DFT results

According to PBE+D3(BJ), rhombohedral BiSb7Te12 [R3m, No. 160] has a mean atomic volume of 31 Å³/atom.